Al/Rh-terminated RhAl(110) with adsorbed Al(CH3)3 | detailed balance with unit sticking on rev-vdW-DF2 (remark: this method missed its lab check on binding energies) | log10 of the desorption rate constant in s⁻¹ (200 °C): 2.9 | log10 of the desorption rate constant in s⁻¹ (300 °C): 5.4 | log10 of the desorption rate constant in s⁻¹ (400 °C): 7.2
InGaZnO4 in P2/m, Mn on Ga's site, with its cations ordered, net spin 4 μB at charge 0 and 5 μB at charge -1 | r²SCAN + one-dimensional multiphonon theory with HSE06 coupling (remark: one charge would lose its carrier to a band; from an extrapolated curve; other routes probably dominate; such values missed their lab check badly, and real capture can be far faster) | direct multiphonon capture cross-section at 300 K (hole capture at charge -1): 6.2e-19 cm²
α-cristobalite SiO2(101) slab bearing 4.9 single silanols (≡Si-OH) per square nanometer of surface, band of the O-H stretch of weakly hydrogen-bonded OH bonded to Si (one mode per cell) at the reacting site after the step Mo(CO)6 → Mo(CO)5* + CO, supercell cross-section 1.6 nm² | r²SCAN+rVV10 (remark: such values missed their lab check in r2SCAN+rVV10; the product may have lower forms) | harmonic wavenumber: 3807 cm-1 | harmonic wavenumber with D in place of H: 2772 cm-1
gaseous SiF(NH2), name: amidofluorosilicon | ωB97X-D3(BJ) | zero-point energy: 0.783 eV | lowest harmonic wavenumber: 316 cm-1 | highest harmonic wavenumber: 3693 cm-1
cubic Ir in Fm-3m, substitutional Sc on the Ir site at the (111) intrinsic stacking fault | r2SCAN meta-GGA | Bader charge of Sc (on the site nearest the fault plane): 1.60 e | distance from Sc to its nearest atom (on the site nearest the fault plane): 2.726 Å | Bader charge of Sc (far from the fault): 1.60 e | distance from Sc to its nearest atom (far from the fault): 2.728 Å | relaxation volume (far from the fault): 3.0 Å³
Al-doped antipolar o-HfO2 (Pbca), Al on 6.25% of cation sites, 1.56% compensating and 1.56% uncompensated V_O as fractions of O sites, relaxed lattice parameters and positions (zero stress), one Hf30Al2O62 SQS, no configurational averaging | r²SCAN+rVV10 | volume per cation site: 32.36 Å³
I41/amd TiO2 (anatase) as a freestanding (001) slab 6 cation layers thick, 8 adsorbed H2O per face in a 2×2 cell (57 Å²) | LDA on r²SCAN+rVV10 geometries (remark: not checked against measurements; these methods wrongly put other TiO2 phases below rutile) | energy relative to the bulk rutile (P42/mnm) phase and free H2O at 0 K: -490.7 meV per cation | energy of the crystal that it was cut from relative to the bulk rutile (P42/mnm) phase: -35.8 meV per cation
reaction Mo(N(CH3)2)2* → Mo(CH3NCH2)(N(CH3)2)* + H* on Mo(321) | harmonic transition-state theory on optB88-vdW//rev-vdW-DF2 (remark: the same calculation in rev-vdW-DF2 missed its lab check on barriers) | log10 of the forward rate constant in s⁻¹ (200 °C): 7.5 | log10 of the forward rate constant in s⁻¹ (300 °C): 8.4 | log10 of the forward rate constant in s⁻¹ (400 °C): 9.0 | log10 of the backward rate constant in s⁻¹ (300 °C, per site at unit coverages): 0.3
dangling bond of N3≡Ga• type near the Si3N4 interface with both polar faces of GaN, 0.6 Å into the GaN from interface 1, the Ga face, (0001), of GaN against Si3N4, total charge +1, reaction: Ga-H + H on an anion → bare Ga + H2 | r²SCAN + transition-state theory with a kT/h prefactor (remark: one path at one site in one model; not checked against measurements) | log10 of the zero-point-corrected reverse rate per second (at 125 °C): 2.2 | log10 of the zero-point-corrected reverse rate per second (at 400 °C): 6.8
the gas-phase dissociative ionization e⁻ + Cu(hfac)(vtms) → Cu(vtms)⁺ (rearranged) + hfac + 2 e⁻, hfac: hexafluoroacetylacetonato, vtms: vinyltrimethylsilane | r²SCAN-D4//ωB97X-D3(BJ) (remark: not checked against measurements) | thermochemical threshold energy at 0 K: 10.88 eV
H2O adsorbed on fluorinated monoclinic HfO2(-111), with 18.3 F per nm², coverage 0.76 per nm², intact | r²SCAN+rVV10 (remark: the surface is metastable, as it has a lower form; a bond of the surface opens) | deformation energy of the surface: 0.53 eV | deformation energy of the adsorbate: 0.04 eV | interaction energy of the deformed adsorbate and surface: -1.75 eV | nonlocal dispersion term of the adsorption energy: -0.16 eV | zero-point energy change on adsorption: 0.13 eV | highest harmonic wavenumber of the adsorbate: 3788 cm-1
gas-phase dissociative ionization e⁻ + AlMe2(SiH3) → AlMe2 + SiH3⁺ + 2 e⁻ | PBE0-D3(BJ)//ωB97X-D3(BJ) (remark: not checked against measurements) | thermochemical threshold energy at 0 K: 11.14 eV
perovskite SrTiO3 with 1 La for Sr and 1 Al for Ti in 4 formula units, lowest arrangement found, (001) film at +2% biaxial strain, space group P1 | HSE06 on r²SCAN+rVV10 geometries (remark: not checked against measurements; for one orientation of the dopants) | calculated band gap: 3.5 eV
reactant-side complex (gas-phase insertion, IrCl(CO)3 + SiH2 → Ir(SiH2Cl)(CO)3), S = 0 | ωB97X-D3(BJ) | entropy at 298 K and 1 bar relative to the separated reactants: -156.5 J/(mol K) | C-Si distance (additional bond between the two reactants): 2.85 Å | C-Si Mayer bond order (additional bond between the two reactants): 0.14 | total Hirshfeld charge on the first reactant's atoms: -0.14 e
gas-phase electron-impact dissociative ionization SbCl2(NCO) + e⁻ → NCO⁺ + SbCl2 + 2e⁻ | r²SCAN-D4//ωB97X-D3(BJ) (remark: not checked against measurements) | thermochemical threshold energy at 0 K: 14.99 eV
trigonal YOF, B substituting for O | G0W0 from r²SCAN + r²SCAN relaxation energies (remark: an unsure finite-size correction; the host's gap may be too narrow; not converged with the cell's size; not checked against measurements) | transition level above valence band (-2/-3): 6.30 eV
Hf_Al in CoAl(110) (Al/Co-terminated, site depth 4.1 Å) | r²SCAN+rVV10 on rescaled rev-vdW-DF2 geometries (remark: the same calculation in rev-vdW-DF2 missed its lab check on pure metals; the slab may have a lower magnetic state) | substitution energy (Hf taken from solid Hf, Al returned to solid Al): 0.76 eV
bare TiN(100) against amorphous SiO2 terminated by 4.1 OH per nm², initial uptake of RuO4 after the inhibitor (dimethylamino)trimethylsilane (100 Pa; a layer with a one-molecule gap in each cell wherever it stays), under 10 Pa of precursor | transition-state theory on rev-vdW-DF2//r²SCAN+rVV10 (no better than guessing on published processes) (remark: this method missed its lab check on sticking probabilities; first steps on ideal surfaces, not a film's selectivity; one patch of a glass that a learned potential made; the slab has a lower form; this approach missed its lab check on selectivity; uptake on SiO2 may be too high; uptake on TiN(100) may be too high) | log10 of the uptake rate on TiN(100) over that on SiO2 (150 °C): 14.9 | log10 of the uptake rate on TiN(100) over that on SiO2 (250 °C): 13.2
fcc Cu(100) roughened by a half-monolayer strip of its own atoms between two straight steps, steps about 12.6 Å apart, 64 Å² surface cell | r2SCAN meta-GGA (remark: not checked against measurements) | fraction of reflected electrons that keep their in-plane wavevector: 0.23 | fraction of electrons reflected into another band: 0.00
wurtzite GaN, Ge substituting for N, spin state with total moment 3 μB for defect charge +2 and 2 μB for defect charge +1, metastable form of the defect at charge +1 | HISS + one-dimensional multiphonon theory with HSE06 coupling (remark: such values missed their lab check badly, and real capture can be far faster) | direct multiphonon capture cross-section at 300 K (hole capture at charge +1): 4.9e-19 cm²
Ga2O3 in the amorphous state, Ga atom (neighbours O at 1.77, 1.86 and 1.92 Å; H at 1.56 Å; nearest metal Ga at 2.94 Å; 1.56 Å from the defect) at an O vacancy holding two H (charge 0; as two H on metals; the missing O was bonded to 4 Ga; nearest metals Ga at 1.8 Å, Ga at 2.1 Å, Ga at 2.2 Å, Ga at 2.3 Å and Ga at 3.2 Å) | LAK ΔSCF on r²SCAN geometries (remark: not checked against measurements; a learned potential made the glass) | core-level Ga 2p binding-energy shift (relative to its element's mean in the defect-free film): -0.17 eV
yttrium-doped wurtzite GaN (16.7% of cation sites), (0001) film with ε_xx = ε_yy = +3% in the film plane, one Ga40Y8N48 SQS supercell, all dipoles reversed together via the layered hexagonal structure | DFT (PBEsol) | spontaneous polarization (half the charge switched along c): 107.0 μC/cm²
rock-salt TiN in Fm-3m, Cu migration by the vacancy mechanism, path: the lowest for long-range travel, on Ti's site, paired with a vacancy of Ti | DFT (PBEsol) (remark: a rival form or path lies close; not checked against measurements) | lowest principal value of the saddle's elastic dipole less the ground state's orientation average (positive if it expands the crystal): 3.7 eV | middle principal value of the saddle's elastic dipole less the ground state's orientation average (positive if it expands the crystal): 11.3 eV | highest principal value of the saddle's elastic dipole less the ground state's orientation average (positive if it expands the crystal): 21.9 eV
a-In–Ga–Zn–O with cation ratio In:Ga:Zn = 2:1:1, O atom (bonded to 1 In and 3 Zn at 1.92 to 2.13 Å), melt-quench model no. 7, without defects | HSE06 on r²SCAN geometries (remark: such values missed their lab check; a learned potential made the glass) | quadrupole coupling C_Q of ¹⁷O: -2.83 MHz